Simulation summary

Task: estimate the CHGNet 0.3.0 (machine-learned potential) result for Al3Co [Pm-3m].
Answer: lowest optical phonon at the zone centre (negative if imaginary) -75.16 cm⁻¹

Q: What does LDA give for CdPbSe2 [P3m1] (remark: doubtful)?
A: The hole mass (harmonic mean over directions) is 0.572 m_e.